DFT-PBEsol run on PbZnTe2 (P-4m2) finished: minimum optical phonon frequency ω_min at the Γ point (imaginary modes negative) = 30.15 cm⁻¹
PET-MAD-S 1.6+D3(BJ) (machine-learned potential) run on In3SbS2Se4 (Cm) finished: minimum optical phonon frequency ω_min at the Γ point (imaginary modes negative) = 16.47 cm⁻¹